Calculated properties

Formula & Symmetry & System & Functional & Result \\
\hline
hexagonal YTaN$_2$ & No. 194 & - & DFT (r2SCAN) & volume 12.1 A^3/atom \\
hexagonal Hf$_3$Si$_2$N$_6$ & No. 194 & - & DFT (r2SCAN) & formation energy from the elements -1.51 eV/atom \\
beta-AlF$_3$ & - & - & DFT (r2SCAN) & magnetic moment per atom 0.00 μB per atom \\
orthorhombic Mg$_2$NiIr$_2$Si & No. 63 & neutral magnesium-site vacancy & DFT (r2SCAN) & change in net spin moment caused by a single vacancy 0.00 μB \\